First-principles data

BaSr2RuSb2O6 in P3m1 was studied in DFT (PBEsol) (remark: doubtful: the cell and its end members may not have kept one structure), where its mixing enthalpy with respect to P-3m1 Ba3RuSb2O6 and P-3m1 Sr3RuSb2O6 equals 0.932 meV per atom.